Calculated properties

- double perovskite Sr2YBiO6: r2SCAN+rVV10 D_calc 6.43 g cm⁻³, energy above the convex hull of competing phases -52 meV/atom, E_coh per atom 5.53 eV atom⁻¹
- Li3CuGaAl3Ge8N16 [P1, no. 1]: DFT (r2SCAN) D_calc 4.97 g cm⁻³, energy above the convex hull of competing phases 16 meV/atom, E_coh per atom 4.68 eV atom⁻¹
- GaAlSeS2 [P-3m1, no. 164]: r2SCAN+rVV10 D_calc 3.78 g cm⁻³, energy above the convex hull of competing phases 44 meV/atom, E_coh per atom 4.07 eV atom⁻¹
- LuY2Ni [Pnma, no. 62]: DFT (r2SCAN) D_calc 6.64 g cm⁻³, energy above the convex hull of competing phases 18 meV/atom, E_coh per atom 4.51 eV atom⁻¹, density of states at the Fermi level 0.95 per eV per atom